Calculations on YFeCd₅ (space group #123) (using the YFeIn₅ cell parameters) with DFT-HSE06 yield a N(E) within ~0.4 eV of E_F of 0.540 states/eV per atom and a highest spin magnetic moment among all atomic sites of 3.471 Bohr magnetons.